First-principles data

| Crystal | System | Functional | Remark | Result |
|---|---|---|---|---|
| otherwise hydrogen-terminated Si(001) 2x1 surface | reaction Cl* + H* → HCl(g) (recombinative desorption; both atoms leave one Ge atom) with both atoms from the first of two neighbouring top atoms that aren't dimerised (GeH-Cl and GeH-H), slab model with a 2.36 nm² lateral cell | transition-state theory on rev-vdW-DF2//r2SCAN+rVV10 | r2SCAN+rVV10 missed its lab check on barriers | base-10 logarithm of the barrier-crossing rate constant in s⁻¹ at 400 °C 1.8; base-10 logarithm of the barrier-crossing rate constant in s⁻¹ at 600 °C 4.6; base-10 logarithm of the barrier-crossing rate constant in s⁻¹ at 800 °C 6.3; base-10 logarithm of the barrier-crossing rate constant in s⁻¹ at 1000 °C 7.5 |
| otherwise H-covered Si(001)-2×1, with its top two layers of Ge | reaction Cl* + H* → HCl(g) (recombinative desorption; both atoms leave one Ge atom) with both atoms from the first of two neighbouring top atoms that aren't dimerised (GeH-Cl and GeH-H), 2.36 nm² cell | transition-state theory on RPBE//r2SCAN+rVV10 | r2SCAN+rVV10 missed its lab check on barriers | base-10 logarithm of the barrier-crossing rate constant in s⁻¹ at 400 °C 2.8; base-10 logarithm of the barrier-crossing rate constant in s⁻¹ at 600 °C 5.3; base-10 logarithm of the barrier-crossing rate constant in s⁻¹ at 800 °C 7.0; base-10 logarithm of the barrier-crossing rate constant in s⁻¹ at 1000 °C 8.1 |
| amorphous SiO2 surface with an OH density of 4.1 nm⁻² | reaction O-Si(nPr)Cl2* + H2O → O-Si(nPr)Cl(OH)* + HCl (co-reactant's ligand exchange; following O-H* + Si(nPr)Cl3 → O-Si(nPr)Cl2* + HCl; the grafted Si is bonded to one O of the surface), slab model with a 1.45 nm² lateral cell | transition-state theory on ωB97M-V//r2SCAN+rVV10 | r2SCAN+rVV10 missed its lab check on barriers; a lower path may exist; one patch of a glass that a learned potential made | log10 of the rate coefficient in s⁻¹ for crossing the barrier out of the adsorbed state at 300 °C 4.3; log10 of the rate coefficient in s⁻¹ for crossing the barrier out of the adsorbed state at 400 °C 5.4 |
| Ge(111) with a monolayer of H (one on each outermost Ge atom) | etch step (*Ge)3GeH + HF(g) + NH3(g) → (*Ge)3GeF + H2(g) + NH3(g) (HF replacing H, with NH3 as the proton's relay), simulation box with 1.25 nm² in-plane area | transition-state theory on rev-vdW-DF2//r2SCAN+rVV10 | r2SCAN+rVV10 missed its lab check on barriers | common logarithm of the rate coefficient in s⁻¹ for crossing the barrier from the adsorbed state at 25 °C -6.4; common logarithm of the rate coefficient in s⁻¹ for crossing the barrier from the adsorbed state at 250 °C 1.3; common logarithm of the rate coefficient in s⁻¹ for crossing the barrier from the adsorbed state at 600 °C 5.4 |
| clean Si(001)-2×1 at an in-plane strain of −1.5% | reaction Te (adatom) + Si (top layer) → Te (top layer) + Si (adatom) (an adatom's exchange into the top layer), slab model with a 2.29 nm² lateral cell | transition-state theory on r2SCAN+rVV10 | not checked against measurements | base-10 logarithm of the barrier-crossing rate constant in s⁻¹ at 400 °C -1.4; base-10 logarithm of the barrier-crossing rate constant in s⁻¹ at 600 °C 1.9; base-10 logarithm of the barrier-crossing rate constant in s⁻¹ at 800 °C 4.0; base-10 logarithm of the barrier-crossing rate constant in s⁻¹ at 1000 °C 5.4 |
| AlN(10-10), with one NH2 on each top Al and one H on each top N | reaction N-H* + GaMe3 → N-GaMe2* + CH4 (first ligand exchange), 0.93 nm² cell | transition-state theory on rev-vdW-DF2//r2SCAN+rVV10 | r2SCAN+rVV10 missed its lab check on barriers | common logarithm of the rate coefficient in s⁻¹ for reaction from the adsorbed state at T = 100 °C -3.5; common logarithm of the rate coefficient in s⁻¹ for reaction from the adsorbed state at T = 200 °C 0.0; common logarithm of the rate coefficient in s⁻¹ for reaction from the adsorbed state at T = 300 °C 2.2; common logarithm of the rate coefficient in s⁻¹ for reaction from the adsorbed state at T = 400 °C 3.8 |
| otherwise clean Si(001)-2×1 with one P atom at the nearest like top-layer site not bonded to the site | reaction SiH2Cl* → SiHCl* + H* (decomposition of an adsorbed fragment; the group's H moves to a surface Si atom that is three or more bonds from its site, and its Si atom bonds to a surface Si atom that is two bonds from its site) at the two atoms of one dimer (Si-SiH2Cl and Si-Cl), slab model with a 2.36 nm² lateral cell | transition-state theory on RPBE//r2SCAN+rVV10 | r2SCAN+rVV10 missed its lab check on barriers; a bare dimer is flat rather than buckled in some state; a lower path may exist; its electronic state is in doubt | base-10 logarithm of the barrier-crossing rate constant in s⁻¹ at 400 °C 3.7; base-10 logarithm of the barrier-crossing rate constant in s⁻¹ at 600 °C 5.8; base-10 logarithm of the barrier-crossing rate constant in s⁻¹ at 800 °C 7.1; base-10 logarithm of the barrier-crossing rate constant in s⁻¹ at 1000 °C 8.0 |
| 2×1 reconstruction of the clean Si(001) surface | reaction SiH3CH3(g) → SiH2CH3* + H* (dissociative adsorption; SiH2CH3 goes to the As atom and H to the Si atom) at the two atoms of one dimer (bare Si and bare As), slab model with a 2.36 nm² lateral cell | transition-state theory on r2SCAN+rVV10 | this method missed its lab check on barriers | log10 of the rate coefficient in s⁻¹ for crossing the barrier out of the adsorbed state at 800 °C 9.0; log10 of the rate coefficient in s⁻¹ for crossing the barrier out of the adsorbed state at 1000 °C 9.4 |
| (0001)-oriented β-Si3N4 covered by OH and NH species at respective areal densities of 6.0 and 6.0 per nm² | etch step (*N)2(*NH)SiF + HF(g) + HF(g) → (*N)2SiF2···*NH2 + HF(g) (HF adding across the Si-N back bond (to *NH), with a second HF as the proton's relay), simulation box with 1.50 nm² in-plane area | transition-state theory on r2SCAN+rVV10 | this method missed its lab check on barriers; a higher saddle may lie on the way; the products lie above the transition state; the surface is metastable, as it has a lower form | common logarithm of the rate coefficient in s⁻¹ for crossing the barrier from the adsorbed state at 25 °C -0.1; common logarithm of the rate coefficient in s⁻¹ for crossing the barrier from the adsorbed state at 250 °C 4.8; common logarithm of the rate coefficient in s⁻¹ for crossing the barrier from the adsorbed state at 600 °C 7.4 |
| (01-12)-oriented InF3 surface | ligand transfer F* + Hacac → acac* + HF, which hands acac to a top In atom (originally bonded to 6 F), periodic surface cell, 1.17 nm² in area | transition-state theory on HSE06-D3(BJ)//r2SCAN+rVV10 | r2SCAN+rVV10 missed its lab check on barriers; the barrier may be largely the molecule's release from another site; the products lie above the transition state | log10 of the unimolecular rate constant in s⁻¹ at 150 °C, adsorbed state to transition state 6.0; log10 of the unimolecular rate constant in s⁻¹ at 250 °C, adsorbed state to transition state 7.4; log10 of the unimolecular rate constant in s⁻¹ at 350 °C, adsorbed state to transition state 8.4 |
| clean Si(001)-2×1 | reaction BH3(g) → BH2* + H* (dissociative adsorption; BH2 goes to the Sb atom and H to the Si atom) at the two atoms of one dimer (bare Si and bare Sb), 2.36 nm² cell | transition-state theory on r2SCAN+rVV10 | this method missed its lab check on barriers; a higher saddle may lie on the way; the adsorbed state is at another site | log10 of the rate coefficient in s⁻¹ for crossing the barrier out of the adsorbed state at 400 °C 1.9; log10 of the rate coefficient in s⁻¹ for crossing the barrier out of the adsorbed state at 600 °C 4.6; log10 of the rate coefficient in s⁻¹ for crossing the barrier out of the adsorbed state at 800 °C 6.3; log10 of the rate coefficient in s⁻¹ for crossing the barrier out of the adsorbed state at 1000 °C 7.5 |
| Nb(110) with 4.9 Cl per nm² on its terrace | etch step *NbOCl2 + *Cl → NbOCl3(g) (the Nb is an adatom, and takes Cl from the terrace), 1.23 nm² cell | transition-state theory on RPBE//r2SCAN+rVV10 | not checked against measurements; the initial surface has a lower form; the products lie above the transition state | log10 of the first-order rate constant k (s⁻¹) for crossing the barrier at 25 °C 9.9; log10 of the first-order rate constant k (s⁻¹) for crossing the barrier at 250 °C 11.0; log10 of the first-order rate constant k (s⁻¹) for crossing the barrier at 600 °C 11.6 |
| In0.25Ga0.75N(0001) surface with hydrogen adatoms | reaction Mg(C5H5)2(g) + H* → MgC5H5* + C5H6(g) (exchange with a surface group; the molecule's C atom bonds to the surface group's H atom, and the rest of the molecule stays on the surface) at a surface Ga atom, θ_H = 0.75 ML, cell area 1.11 nm² | transition-state theory on HSE06-D3(BJ)//r2SCAN+rVV10 | not checked against measurements; one random arrangement of the alloy; the products lie above the transition state | log10 of the rate constant in s⁻¹ from an intermediate at 700 °C 6.6; log10 of the rate constant in s⁻¹ from an intermediate at 900 °C 7.8; log10 of the rate constant in s⁻¹ from an intermediate at 1100 °C 8.6 |